Computed values

formula	symmetry	system	functional	remark	result
MnGa2Cl8	#7	-	r2SCAN+U+rVV10	-	formation energy -1.40 eV/atom
τ-manganese aluminum	-	-	r2SCAN meta-GGA	-	rms displacement at 298 K (Mn, c) 0.074 Å; rms displacement at 298 K (Mn, perpendicular to c) 0.068 Å; rms displacement at 298 K (Al, c) 0.078 Å; rms displacement at 298 K (Al, perpendicular to c) 0.070 Å
ordered Mg0.5Zn0.5S	#31	mobile holes (h⁺)	r2SCAN + spin-orbit coupling	-	Seebeck coefficient at 900 K (doping 1e+18 per cm³) 763 μV/K; Seebeck coefficient at 900 K (doping 1e+19 per cm³) 565 μV/K; Seebeck coefficient at 900 K (doping 1e+20 per cm³) 368 μV/K; Seebeck coefficient at 900 K (doping 1e+21 per cm³) 184 μV/K
C16H10CdN6S2	#2	-	r2SCAN+rVV10	-	mean phonon frequency (Cd) 102 cm-1; mean phonon frequency (C) 854 cm-1; mean phonon frequency (N) 642 cm-1; mean phonon frequency (H) 1677 cm-1; mean phonon frequency (S) 229 cm-1
clinoenstatite-type magnesium metagermanate	-	conduction electrons	HSE06 + spin-orbit coupling	-	Seebeck coefficient at 600 K (doping 1e+18 per cm³) -459 μV/K; Seebeck coefficient at 600 K (doping 1e+19 per cm³) -265 μV/K; Seebeck coefficient at 600 K (doping 1e+20 per cm³) -101 μV/K
Ca3Y2Si3O12	#230	-	r2SCAN meta-GGA	-	mean phonon frequency (Ca) 206 cm-1; mean phonon frequency (Y) 205 cm-1; mean phonon frequency (Si) 570 cm-1; mean phonon frequency (O) 473 cm-1
RbP4N7	#62	-	r2SCAN meta-GGA	-	volume 12.0 Å³/atom
Ge2TeSe	#26	-	r2SCAN+rVV10 and r2SCAN	-	strongest infrared line 94 cm-1; strongest infrared line's intensity 984 km/mol; total infrared intensity 3583 km/mol; highest polar longitudinal frequency 205 cm-1
BaP15	#2	calculated at 600 K	r2SCAN+rVV10	-	cubic forces at classical thermal displacements percent of harmonic 25; four phonon percent of heat carrying phonons scattering 10; tunnelling percent of conductivity 15
C7H3KN2O6	C2/c	-	r2SCAN+rVV10	without LO-TO splitting	highest zone-center phonon 3219 cm-1
Hf3GeO8	#215	-	r2SCAN meta-GGA	-	mean linear thermal expansion at 300 K 6.1 ppm/K; mean linear thermal expansion from 300 to 1000 K 7.3 ppm/K; fully quasi harmonic thermal expansion at 300 K 6.3 ppm/K; mean Gruneisen parameter at 300 K 1.57; thermal pressure at 300 K 4.5 MPa/K; zero point swelling 0.62 % of volume
RbNa2AuO2	#58	-	r2SCAN meta-GGA	without LO-TO splitting	highest zone-center phonon 610 cm-1
CsTi2Cl7	#11	calculated at 300 K	r2SCAN+U+rVV10	-	lattice thermal conductivity 0.77 W/(m K); isotopically pure lattice thermal conductivity 0.79 W/(m K); lattice thermal conductivity in 100 nm grains 0.69 W/(m K); lattice thermal diffusivity 0.53 mm²/s; isochoric heat capacity 1.45 MJ/(m³ K); heat capacity weighted anharmonic linewidth percent of frequency 3.3
AgMg2F5	#63	-	r2SCAN meta-GGA	-	rms displacement at 298 K (F, a) 0.116 Å; rms displacement at 298 K (F, b) 0.109 Å; rms displacement at 298 K (F, c) 0.106 Å
Sr2P7Br	#198	-	r2SCAN meta-GGA	-	electronic permittivity 6.12; ionic permittivity 18.0; refractive index 2.47; birefringence 0.000; reflectance below the gap 0.180; electronic polarisability 36.4 Å³ per formula unit
ScAlF6	#225	-	r2SCAN meta-GGA	has imaginary modes	most imaginary phonon frequency -36 cm-1; highest phonon frequency 751 cm-1; highest longitudinal phonon frequency at gamma 751 cm-1